Calculated properties

* alpha-quartz GeO₂ [P3₁21], Al-H pair (Al_Ge–Hᵢ), charge 0, atom: O with 1 H at 0.99 Å, 1 Ge at 1.82 Å and 1 Al at 1.89 Å, 1.0 Å from the defect: r²SCAN Bader charge of O (ground state) -1.38 e, change in the Bader charge of O (from the perfect crystal) -0.12 e
* rutile TiO₂ [P4₂/mnm], Ga-H pair (Ga_Ti–Hᵢ), q = 0: r²SCAN Bader charge of O (one atom 2.8 Å from the defect's centre) -1.18 e, Bader charge of Ti (mean over 2 atoms 2.9 Å from the defect's centre) 2.33 e, Bader charge of O (mean over 2 atoms 3.0 Å from the defect's centre) -1.19 e, Bader charge of Ti (one atom 3.4 Å from the defect's centre) 2.35 e, Bader charge of O (one atom 3.5 Å from the defect's centre) -1.18 e, Bader charge of Ti (one atom 3.8 Å from the defect's centre) 2.36 e
* W(110)-(2×1) with 0.5 ML of O in threefold hollow sites, surface O atom (bonded to 2 W, and to Hf of the adsorbate; 0.5 Å above the adsorbate-free surface's top heavy atom) beside the adsorbed product of the step HfCl4 → HfCl3* + Cl*, adsorption density 0.88 nm⁻²: r2SCAN on r2SCAN+rVV10 geometries (remark: the product may have lower forms) Bader charge of O (ground state) -1.20 e, Bader charge of O (with the core hole, counting its charge) -0.79 e
* hexagonal La₂O₃, Hf-H pair (Hf_La–Hᵢ), q = 0, 4-fold coordinated O site, host O–La bond lengths 2.37–2.45 Å: r²SCAN Bader charge of O (one atom 1.2 Å from the defect's centre) -1.37 e, Bader charge of La (one atom 1.9 Å from the defect's centre) 2.08 e, Bader charge of O (one atom 2.0 Å from the defect's centre) -1.36 e, Bader charge of O (mean over 2 atoms 2.8 Å from the defect's centre) -1.38 e, Bader charge of O (mean over 2 atoms 3.1 Å from the defect's centre) -1.35 e, Bader charge of La (mean over 2 atoms 3.3 Å from the defect's centre) 2.08 e
* β-Ga₂O₃, substitutional Pt on the Ga site (PtGa), q = +1, 6-fold coordinated Ga site, host Ga–O bond lengths 1.94–2.07 Å: r²SCAN Bader charge of O (mean over 6 atoms 2.0 Å from the defect's centre) -1.14 e, Bader charge of Ga (mean over 4 atoms 3.1 Å from the defect's centre) 2.00 e, Bader charge of Ga (one atom 3.3 Å from the defect's centre) 1.91 e, Bader charge of O (one atom 3.4 Å from the defect's centre) -1.29 e, Bader charge of Ga (mean over 3 atoms 3.4 Å from the defect's centre) 1.91 e
* silanol-terminated SiO₂ (α-cristobalite, (101) face) with 4.9 single ≡Si–OH sites per nm², surface O atom (bonded to Si, and to Fe of the adsorbate; 0.3 Å below the adsorbate-free surface's top heavy atom) beside the adsorbed product of the step O-Fe(C5H5)* + H2O → O-Fe(OH)* + CpH (earlier: FeCp2 binds at O-H and loses Cp as CpH), adsorption density 0.61 nm⁻²: r2SCAN on r2SCAN+rVV10 geometries (remark: the product may have lower forms) Bader charge of O (ground state) -1.48 e
* OH/H-terminated Ge(100)-(2×1) (one of each per dimer, all OH on the same side of the dimer row), surface O atom (bonded to Ge, and to Ti of the adsorbate; level with the adsorbate-free surface's top heavy atom) beside the adsorbed product of the step O-H* + Ti(NMe2)4 → O-Ti(NMe2)3* + HNMe2, adsorption density 0.78 nm⁻²: r2SCAN on r2SCAN+rVV10 geometries (remark: the product may have lower forms) Bader charge of O (ground state) -1.23 e, Bader charge of O (with the core hole, counting its charge) -0.76 e
* cubic Y2O3 [Ia-3], Ge on Y's site next to Zr on Y's site, charge -2, on the Y site with 6 O at 2.25 to 2.33 Å and the Y site with 6 O at 2.28 Å: r²SCAN Bader charge of O (mean over 2 atoms 3.8 Å from the defect's centre) -1.44 e, Bader charge of O (one atom 3.9 Å from the defect's centre) -1.43 e, Bader charge of Y (one atom 3.9 Å from the defect's centre) 2.12 e, Bader charge of O (one atom 4.0 Å from the defect's centre) -1.46 e, Bader charge of Y (one atom 4.4 Å from the defect's centre) 2.21 e, Bader charge of O (one atom 4.7 Å from the defect's centre) -1.47 e